a single Mo adatom on two layers of pseudomorphic Co on Rh(111) / transition-state theory on r²SCAN+rVV10 with PBEsol's prefactor (remark: not checked against measurements; it's partly embedded in the top layer; functionals disagree on its spin; the added element's arrangement is assumed) / hopping rate per path in the easiest direction at 25 °C: 2500 s⁻¹ / hopping rate per path in the easiest direction at 100 °C: 180000 s⁻¹ / hopping rate per path in the easiest direction at 250 °C: 2.3e+07 s⁻¹ / hopping rate per path in the easiest direction at 400 °C: 3.4e+08 s⁻¹